Calculated properties

Within HISS, ZrTi2HfN4 [P3m1, No. 156] is found to have a calculated electronic band gap of 0.0 eV. Within PET-OMAD-S+D3(BJ) (machine-learned potential), Al2Te5 [Cmc21, No. 36] (+2% equibiaxial strain in (001), other strain components zero) is found to have a softest optical mode frequency at q = 0 (negative if unstable) of 24.25 cm^-1. Within r2SCAN+D3(BJ)-ATM, ScSb3Se4S2 [Pm, No. 6] is found to have an atomic volume of 26 A^3/atom. Within LDA (VWN), AlCu2Hf [P63/mmc, No. 194] is found to have a mean density of states in a window of roughly ±0.2 eV centred on EF of 0.340 states/eV per atom.